Compound  Space group  Case  Functional  Remark  Result
diamond-cubic Ge  -  C interstitial defect, charge state +1, 1 unpaired electron, free-carrier scattering neglected, defect concentration 1 × 10²⁰ cm⁻³, T = 300 K, RTA  PBEsol (partly with r2SCAN force constants) + T-matrix and Boltzmann transport  the same calculation in r2SCAN missed its lab check on dopants that give free carriers; leaves out scattering by the defect's spin or reorientation; rough, as its electronic state depends on the k-points; the host's gap nearly or wholly closes in this functional; the force constants are rough; sensitive to a small gap between the defect's levels  phonon frequency (below which 50% of the heat is carried) 0.90 THz; phonon mean free path (below which 50% of the heat is carried) 730 nm
the gas-phase dissociation InCl2(dmp) → InCl2 + dmp  -  dmp: 3-dimethylaminopropyl  r2SCAN-D4//ωB97X-D3(BJ)  not checked against measurements  bond dissociation energy at 0 K 3.24 eV
gas-phase dissociation Ru(dmpd)⁻ → Ru⁻ + dmpd  -  dmpd: 2,4-dimethylpentadienyl  ωB97M-V//ωB97X-D3(BJ)  not checked against measurements; an atom's spin-orbit lowering may be too small  dissociation energy at 0 K 2.57 eV
Zn2SnO4  P4122  Ag on Sn's site  r2SCAN with HSE06 band edges  such peaks were too low in GaN  emission peak if radiative (hole capture at charge -1) 1.22 eV